Computed values

## yttrium scandium indium nitride YScIn2N4 (#8)
SevenNet-0 (machine-learned potential) results
remark: without LO-TO splitting
highest zone-center phonon frequency: 542 cm-1

## zirconium oxide ZrO2 (#68), Y_Zr, under +2% of biaxial strain in the (110) plane, 1 in 8
GGA-PBEsol results
lattice constant a: 5.052 Å
lattice constant b: 5.174 Å
lattice constant c: 5.280 Å
mean distance from the doped site to its 4 nearest neighbours: 2.270 Å
change in volume per atom: 0.845 %

## NbW3Se8 (Pmm2), Mo substituting for W (site 3 of 3), 1 in 6
PBE+D3(BJ) results
substitution energy: -0.4 eV

## gallium aluminum oxide GaAlO3 (#31), (100) facet, 6.1 Å film
GGA-PBEsol results
remark: doubtful: the cells may differ in a second way, such as a distortion that only some of them made, so their differences needn't come from the stated change
ionization energy: 7.0 eV